First-principles data

With optB88-vdW//rev-vdW-DF2, we obtain for the reaction AlCl3* → AlCl2* + Cl* on Al-terminated Al3Ta(110) precovered with 7.2 Br per nm² (1.4 nm² cell) (remark: the same calculation in rev-vdW-DF2 missed its lab check on clean surfaces' barriers; the surface itself rearranges; the layer has a lower arrangement that the search missed; may include a further rebuilding of the surface) an intrinsic activation energy of the surface step, from the adsorbed reactant of 0.84 eV.

Calculations on Au on Mg's site in MgO (Fm-3m) (charge -1, atom: Mg with 6 O at 1.93 to 2.12 Å, 4.3 Å from the defect) with HSE06 ΔSCF on r²SCAN geometries (remark: such values missed their lab check, which had only other elements; the frozen core may make Mg's shifts 10 to 20% too large) yield a ΔBE(Mg 2p) vs. defect-free bulk of -0.74 eV.

With GGA-PBEsol, we obtain for the band of the symmetric C-H stretch of CH2 bonded to two C (one mode per cell) at the reacting site after the step O-H* + Ru(EtCp)2 → O-Ru(EtCp)* + EtCpH on hydroxyl-terminated α-Al2O3(0001) (15.3 μ-OH/nm²) (simulation cell of 1.4 nm²) (remark: the product may have lower forms) a d_avg of the bonds involved in the stretching mode of 1.109 Å.

With GGA-PBEsol, we obtain for a Cr-for-Ga substitution (CrGa) in α-gallium(III) oxide (neutral charge state, spin magnetic moment 3 μ_B) an on-site force constant of Cr along the softest direction of 21.7 eV/Å², a Cr self-force constant in the principal direction of intermediate stiffness of 23.8 eV/Å² and a maximum principal value of the onsite force-constant tensor Φ_ii of the chromium atom of 23.8 eV/Å².

With r2SCAN meta-GGA, we obtain for a Ga atom (bonded to 4 O; to 5 O without the defect; 2.08 Å from the defect) at an O vacancy (charge +2; the missing O was bonded to 2 In and 1 Ga; nearest metals Ga at 2.1 Å, In at 2.3 Å, In at 2.4 Å, In at 3.4 Å and In at 3.6 Å) in amorphous ternary oxide containing indium and gallium in a mole ratio of 2 to 1 (remark: such values missed their lab check; a learned potential made the glass) a ⁷¹Ga QCC (C_Q) of 14.3 MHz and a η_Q of 0.30.

With HSE06 on r²SCAN geometries, we obtain for an extra Mo atom in amorphous Na2Si2O5 (charge +1, Fermi level at mid-gap, mean over cells' lowest sites) (remark: not checked against measurements; a learned potential made the glass) an E_sol (ref. free Mo atom) of -2.78 eV.

With RPBE, we obtain for a Si dangling bond (backed by two Si and one Ge, a centre of the Pb family) near the interface of SiO2/Si0.5Ge0.5(001) strained to Si (0.9 Å into the Si0.5Ge0.5 from interface 1, total charge 0, reaction: Si-F + H2O → Si-OH + HF) (remark: one path at one site in one model; the reactants have a lower arrangement; not checked against measurements) an E_TS − E_IS of 0.76 eV and a ΔE_rxn of -0.07 eV.

Calculations on an Y–C defect pair (YZr–CO) in ordered Hf0.5Zr0.5O2 (Pc) (polar orthorhombic phase, Hf and Zr in alternate (001) planes, charge +2, spin 1/2, on the O site with 2 Hf and 2 Zr at a mean 2.19 Å, about C1 symmetry, nucleus: C with 2 O at 1.38 to 1.39 Å, 1 Hf at 2.26 Å and 2 Zr at 2.34 to 2.75 Å, part of the defect and with the most spin) with r²SCAN on HSE06 geometries yield a spin-up minus spin-down electron count in the atom's Voronoi cell of 0.560 electrons.

With HSE06 hybrid DFT, we obtain for near-interface V_O, monoclinic ZrO2(001) on amorphous SiO2 (site with 1 Si and 1 Zr neighbors in amorphous SiO2, 0.6 Å away from interface 2) (remark: one site in one model) a total spin moment in charge state -1 of 1 μ_B, a smallest Si-Zr spacing across the vacancy for defect charge -1 of 2.94 Å and a largest atomic Hirshfeld spin population, on Zr, charge state -1 of 0.45 μ_B.

With rev-vdW-DF2, we obtain for the reaction Hf(NH2)Cp2* → HfCp2(NH)* + H* on Hf/N-terminated HfN(100) a breaking N-H bond distance at the TS of 1.47 Å, a magnitude of the imaginary frequency at the transition state in the rigid-slab approximation of 1368 cm^-1, a net Bader charge of the adsorbate at the transition state of -1.12 e and a ZPE correction to E_a,fwd of -0.16 eV.

With GGA-PBEsol, we obtain for a single Ni adatom on Rh(111) under 3% of biaxial compression (remark: functionals disagree on its spin) a minimum adatom–Rh distance in the ground-state adsorption geometry of 2.38 Å, a height above the topmost atom of the clean surface at the most stable adsorption site of 1.86 Å, an atoms-in-molecules (AIM) charge at the lowest-energy site of 0.19 e, an adatom spin moment magnitude (Hirshfeld) at the preferred adsorption site of 0.00 μ_B and a ΔE(hcp − fcc) of 0.038 eV.

With r²SCAN with semicore states, we obtain for an O atom (bonded to 3 In and 1 Zn at 1.90 to 2.40 Å) in amorphous In-Ga-Zn oxide (In:Ga:Zn = 5:1:6) (defect-free, quenched sample 7) (remark: such values missed their lab check; a learned potential made the glass) a C_Q (e²qQ/h) of ¹⁷O of 3.04 MHz.

Calculations on Ta(NMe2)5 adsorbed on a free monolayer of WS2 (molecular adsorption, coverage 0.72 nm⁻²) with HSE06-D3//r²SCAN+rVV10 (remark: not checked against measurements) yield an electronic adsorption energy ΔE_ads, exothermic negative of -1.18 eV.

With RPBE ΔSCF on r²SCAN+rVV10 geometries, we obtain for a C atom (in C2H6N; bonded to 3 H and N; one of 2 alike) of reacted Hf(NMe2)4 (split into C6H18HfN3 (on Mo and O) and C2H6N (on Mo)) on Mo(110), with half a layer of O in threefold hollows (2×1) (coverage 0.89 per nm²) (remark: not checked against measurements; other products may be lower) a core-level C 1s binding-energy shift (relative to C bonded to 3 H and N in gaseous Hf(NMe2)4, a mean over 8 such atoms, after adding the adsorbate-free surface's work function) of -0.72 eV.

Calculations on a surface O atom (bonded to 2 H and Zr; donating an H bond to Se; 1.0 Å above the adsorbate-free surface's top heavy atom) beside reacted H2Se (split into HSe (on Zr) and H (on O)) on surface-hydroxylated m-ZrO2(-111) (4.5 OH_br/nm²) (coverage 0.75 × 10¹⁴ cm⁻²) with r²SCAN+rVV10 (remark: other products may be lower) yield a minimum O–H bond length of 0.97 Å, a largest bond length d(O–H) of 0.99 Å, a bond distance R(O–Zr) of 2.32 Å and a H···acceptor distance of the hydrogen bond donated to Se of 2.27 Å.

Calculations on the reaction Sn-O-H* + ZrCl4 → Sn-O-ZrCl3* + HCl (next cycle's ligand exchange; following O-H* + SnCl4 → O-SnCl3* + HCl and then O-SnCl3* + H2O → O-SnCl2(OH)* + HCl and then O-SnCl2(OH)* + H2O → O-SnCl(OH)2* + HCl and then O-SnCl(OH)2* + H2O → O-Sn(OH)3* + HCl; the grafted Sn is bonded to one O and one OH of the surface) on α-cristobalite SiO2(101) with 4.9 single silanols per nm² (1.63 nm² cell) with r²SCAN+rVV10 (remark: not checked against measurements; the starting surface has a lower form) yield a reaction energy after byproduct desorption, relative to the separated reactants of -0.35 eV, an E_rxn at the preferred site among those considered (non-interacting reactants to non-interacting products) of -0.59 eV, a reaction energy ΔE from non-interacting reactants to adsorbed products, desorption not included of -0.76 eV and a ΔE for desorption of the volatile product of 0.42 eV.